First-principles data

zinc blende AlP (F$\bar{4}$3m, No. 216), (111)-plane biaxial strain: -0.8% by DFT-PBE → mean atomic volume 20.6 Å^3/atom